DFT results

At the DFT-r2SCAN level, ordered MgSe0.125Te0.875 (space group Fmm2, No. 42) shows a D_calc of 3.707 g cm⁻³, an average nearest-neighbour interatomic distance of 2.729 Å, a cell parameter a of 9.042 Å, a lattice parameter b of 18.09 Å, a lattice parameter c of 12.78 Å and an average Mg-site bond length (4 nearest neighbors) of 2.770 Å.